Calculated properties

Zr3Cu4Sn2 in P-62m
functional: r2SCAN
states at the Fermi level per eV per atom of its element (Zr 4d): 0.93
states at the Fermi level per eV per atom of its element (Cu 3d): 0.12
states at the Fermi level per eV per atom of its element (Sn 5s): 0.010
states at the Fermi level per eV per atom of its element (Sn 5p): 0.15